DFT results

Task: estimate the r2SCAN+rVV10 result for tungsten mononitride (0001) [P$\bar{6}$m2] deposited on strontium carbonate (100) [Pnma].
Answer: minimum atom–atom distance between film and substrate 2.07 Å and interface dipole 2.00 eV

Q: What does HSE06+SOC give for the AlAs$_{1-x}$Sb$_x$ (x = 0.9375)/indium arsenide heterojunction, strained to GaSb (001)?
A: The CBO (InAs − AlAs$_{0.0625}$Sb$_{0.9375}$) is -1.403 eV, the VBO (AlAs$_{0.0625}$Sb$_{0.9375}$ − InAs) is 0.164 eV, the computed band gap of AlAs$_{0.0625}$Sb$_{0.9375}$ is 1.502 eV and the computed band gap of InAs is 0.263 eV.